Calculated properties

[r²SCAN + transition-state theory] amorphous indium silicon zinc oxide (In:Si:Zn = 3:1:2 in atomic ratio) with interstitial hydrogen, 145-atom sample no. 6 (remark: a learned potential made the glass; not checked against measurements): ratio of the proton's diffusivity to the deuteron's (at 100 °C) = 3.1, ratio of the proton's diffusivity to the deuteron's (at 200 °C) = 2.5, ratio of the proton's diffusivity to the deuteron's (at 300 °C) = 2.1, ratio of the proton's diffusivity to the deuteron's (at 400 °C) = 1.9